Calculated properties

Q: What does RPBE//rev-vdW-DF2 give for the reaction SiHOH* → OH* + SiH* on Mo/Si-terminated tetragonal MoSi2(110)?
A: The activation barrier from the adsorbed reactant is 1.06 eV.

Q: What does r2SCAN+rVV10//rev-vdW-DF2 give for dissociation of adsorbed CH$_3$CHNCH$_3$ into CH$_3$CNCH$_3$* and H* on Al-terminated θ-CuAl$_2$(001) (remark: the same calculation in rev-vdW-DF2 missed its lab check)?
A: The activation barrier from the adsorbed reactant is 1.22 eV and the energy of the transition state relative to the gas-phase reactant is -1.20 eV.

Q: What does optB88-vdW//rev-vdW-DF2 give for CH$_3$CH$_2$C* → CH$_3$CHC* + H* on the Si-terminated TaSi$_2$(10-12) surface (remark: the same calculation in rev-vdW-DF2 missed its lab check)?
A: The activation barrier from the adsorbed reactant is 0.82 eV.

Task: estimate the optB88-vdW//rev-vdW-DF2 result for CN* dissociation to C* and N* on CoSi$_2$(111) terminated by Si (remark: the same calculation in rev-vdW-DF2 missed its lab check; a much lower path may exist).
Answer: activation barrier from the adsorbed reactant 2.33 eV

Task: estimate the rev-vdW-DF2 result for the reaction Ni(cyclo[C(CHCH3)CHCHCHCH])* → Ni* + cyclo[C(CHCH3)CHCHCHCH]* on Al/Ni-terminated NiAl(110) precovered with 2.1 I per nm² (cell cross-section 0.94 nm^2) (remark: this method missed its lab check on clean surfaces' barriers; only an estimate, as no saddle converged).
Answer: activation barrier from the adsorbed reactant 1.63 eV, reverse activation barrier from the separately adsorbed products 0.97 eV and energy of the transition state less that on the clean surface, both relative to the gas 0.19 eV

Task: estimate the optB88-vdW//rev-vdW-DF2 result for the dissociation step *Ir(CH$_2$CHCH$_2$)(CO)$_3$ → *Ir(CO)$_3$ + *CH$_2$CHCH$_2$ on the (211) facet of Ir (remark: the same calculation in rev-vdW-DF2 missed its lab check; it probably has a faster way to split).
Answer: activation barrier from the adsorbed reactant 0.23 eV and energy of the transition state relative to the gas-phase reactant -3.61 eV

Task: estimate the RPBE//rev-vdW-DF2 result for the splitting of surface-bound OH into hydrogen and oxygen adatoms on the (0001) face of ruthenium precovered with 5.9 iodine atoms per square nanometer (cell cross-section 1.02 nm^2).
Answer: activation barrier from the adsorbed reactant 1.37 eV, reverse activation barrier from the separately adsorbed products 1.41 eV and energy of the transition state less that on the clean surface, both relative to the gas 0.76 eV

Task: estimate the optB88-vdW//rev-vdW-DF2 result for the reaction SiHBr2* → SiBr2* + H* on Si-terminated C54-TiSi2(111) (remark: the same calculation in rev-vdW-DF2 missed its lab check).
Answer: activation barrier from the adsorbed reactant 0.27 eV

Task: estimate the RPBE//rev-vdW-DF2 result for SiBr$_3$Cl* → SiBr$_2$Cl* + Br* on the Si-terminated Mo$_3$Si(110) surface (remark: DFT didn't follow the whole path; the reactant is unbound in this method, so this means little).
Answer: activation barrier from the adsorbed reactant 0.21 eV

Q: What does optB88-vdW//rev-vdW-DF2 give for the step Al(CH$_3$CH(CH$_2$)CH$_3$)Br$_2$* → AlBr$_2$* + CH$_3$CH(CH$_2$)CH$_3$* on the Al/Sc-terminated Al$_3$Sc(111) surface (remark: the same calculation in rev-vdW-DF2 missed its lab check)?
A: The activation barrier from the adsorbed reactant is 1.08 eV and the energy of the transition state relative to the gas-phase reactant is -1.12 eV.

Q: What does optB88-vdW//rev-vdW-DF2 give for the reaction SiH3* → SiH2* + H* on Si-terminated MnP-type RhSi(011) (axes b < a < c) (remark: the same calculation in rev-vdW-DF2 missed its lab check)?
A: The activation barrier from the adsorbed reactant is 0.19 eV.

Task: estimate the r2SCAN+rVV10//rev-vdW-DF2 result for the reaction MeCpH* → (MeCp)* + H* on Rh(111) (MeCpH: 1-methylcyclopentadiene) (remark: the same calculation in rev-vdW-DF2 missed its lab check; the slab's lower magnetic state isn't used).
Answer: activation barrier from the adsorbed reactant 0.28 eV and energy of the transition state relative to the gas-phase reactant -2.49 eV

Task: estimate the optB88-vdW//rev-vdW-DF2 result for the reaction H2* → 2 H* on Mo(321) precovered with 13.5 H per nm² (1.11 nm² cell) (remark: the same calculation in rev-vdW-DF2 missed its lab check on clean surfaces' barriers).
Answer: activation barrier from the adsorbed reactant 0.11 eV, reverse activation barrier from the separately adsorbed products 0.72 eV, energy of the transition state relative to the gas-phase reactant -0.01 eV and energy of the transition state less that on the clean surface, both relative to the gas 0.34 eV

Task: estimate the RPBE//rev-vdW-DF2 result for the reaction CH* → C* + H* on Si-terminated tetragonal WSi2(112) (remark: the surface itself rearranges).
Answer: activation barrier from the adsorbed reactant 1.91 eV

Q: What does rev-vdW-DF2 give for the reaction Zn(C2H5)(dmap)* → Zn(C2H5)* + dmap* on Cu(111) (dmap: 1-dimethylamino-2-propoxide) (remark: this method missed its lab check; DFT didn't follow the whole path)?
A: The activation barrier from the adsorbed reactant is 0.27 eV and the energy of the transition state relative to the gas-phase reactant is -1.24 eV.

Q: What does r2SCAN+rVV10//rev-vdW-DF2 give for the reaction SiH2OCH(CH2N(CH3)2)(CH3)* → dmap* + SiH2* on Ni/Si-terminated NiSi(111) (dmap: 1-dimethylamino-2-propoxide) (remark: the same calculation in rev-vdW-DF2 missed its lab check)?
A: The activation barrier from the adsorbed reactant is 0.14 eV.

Q: What does optB88-vdW//rev-vdW-DF2 give for the dissociation of adsorbed CH$_3$N(CH)CHCN(CH$_2$)CH$_3$ into adsorbed CH$_3$N(C)CHCN(CH$_2$)CH$_3$ and H on Co(0001) (remark: the same calculation in rev-vdW-DF2 missed its lab check)?
A: The activation barrier from the adsorbed reactant is 0.60 eV.

Q: What does optB88-vdW//rev-vdW-DF2 give for Al(N(CH$_3$)$_2$)Br* decomposition to AlBr* and N(CH$_3$)$_2$* on the Al termination of Al$_3$Ti(110) (remark: the same calculation in rev-vdW-DF2 missed its lab check)?
A: The activation barrier from the adsorbed reactant is 0.99 eV.

Q: What does optB88-vdW//rev-vdW-DF2 give for the reaction CH$_3$CHCH(a) → CH$_2$CHCH(a) + H(a) on IrSi(011), Si termination, b < a < c axis convention (remark: the same calculation in rev-vdW-DF2 missed its lab check)?
A: The activation barrier from the adsorbed reactant is 0.95 eV.

Q: What does r2SCAN+rVV10//rev-vdW-DF2 give for the reaction Sc(acac)* → Sc* + acac* on Sc/Si-terminated ScSi(010) (axes c < a < b) (acac: acetylacetonate) (remark: the same calculation in rev-vdW-DF2 missed its lab check; the program warned about an electronic state)?
A: The activation barrier from the adsorbed reactant is 2.65 eV.

Task: estimate the RPBE//rev-vdW-DF2 result for the elementary step CH$_3$NC* → CH$_3$* + CN* on the Mo/N termination of β-Mo$_2$N(001).
Answer: activation barrier from the adsorbed reactant 1.48 eV

Q: What does RPBE//rev-vdW-DF2 give for the reaction Ta(HF)NF2* → TaNF2* + HF* on N-terminated ε-TaN(10-11) (remark: freeing the products takes more than this barrier; a reactant or product has no intact minimum; further bonds break past the saddle)?
A: The activation barrier from the adsorbed reactant is 0.05 eV.

Task: estimate the optB88-vdW//rev-vdW-DF2 result for the dissociation of SiCl$_2$N(C(CH$_3$)(NCH(CH$_3$)$_2$))(CH(CH$_3$)$_2$)* into SiClN(C(CH$_3$)(NCH(CH$_3$)$_2$))(CH(CH$_3$)$_2$)* and Cl* on Ni-terminated δ-Ni$_2$Si(100) (b < a < c setting) (remark: the same calculation in rev-vdW-DF2 missed its lab check; the barrier may be too low, as DFT didn't follow the whole path).
Answer: activation barrier from the adsorbed reactant 0.22 eV

Task: estimate the r2SCAN+rVV10//rev-vdW-DF2 result for decomposition of adsorbed CH$_2$NH to adsorbed CH$_2$ and adsorbed NH on Co/Si-terminated CoSi(100) (remark: the same calculation in rev-vdW-DF2 missed its lab check; the energy of spin polarization is rev-vdW-DF2's; the slab's lower magnetic state isn't used).
Answer: activation barrier from the adsorbed reactant 1.52 eV and energy of the transition state relative to the gas-phase reactant -0.72 eV

Task: estimate the optB88-vdW//rev-vdW-DF2 result for the reaction Al(CH3)ClF* → Al(CH3)F* + Cl* on Al-terminated Al3Ta(110) (remark: the same calculation in rev-vdW-DF2 missed its lab check).
Answer: activation barrier from the adsorbed reactant 0.54 eV and energy of the transition state relative to the gas-phase reactant -1.51 eV

Q: What does optB88-vdW//rev-vdW-DF2 give for the elementary step cyclo-CH(SiCl)CHCHCHCH* → (Cp)* + SiCl* on the Si termination of PtSi(011) (cell axes b < a < c) (remark: the same calculation in rev-vdW-DF2 missed its lab check)?
A: The activation barrier from the adsorbed reactant is 0.73 eV.

Task: estimate the RPBE//rev-vdW-DF2 result for the reaction Al(CH2CHCH2)(N(CH3)2)* → Al(N(CH3)2)* + CH2CHCH2* on Al/Rh-terminated RhAl(110).
Answer: activation barrier from the adsorbed reactant 0.42 eV

Q: What does optB88-vdW//rev-vdW-DF2 give for the reaction Co(Me-amd)* → Co(CH3NC(CH3)NCH2)* + H* on Al/Co-terminated CoAl(110) (Me-amd: N,N'-dimethylacetamidinate) (remark: the same calculation in rev-vdW-DF2 missed its lab check)?
A: The activation barrier from the adsorbed reactant is 0.39 eV.

Q: What does rev-vdW-DF2 give for the reaction cyclo[CH2CH2CH2CH2CH]* → cyclo[CH2CH2CH2CHCH]* + H* on Si/Ti-terminated Ti5Si3(0001) (remark: this method missed its lab check; the program warned about an electronic state)?
A: The activation barrier from the adsorbed reactant is 0.86 eV.

Q: What does optB88-vdW//rev-vdW-DF2 give for the reaction C2H2* → CHC* + H* on Ni(111) (remark: the same calculation in rev-vdW-DF2 missed its lab check)?
A: The activation barrier from the adsorbed reactant is 1.17 eV and the energy of the transition state relative to the gas-phase reactant is -1.48 eV.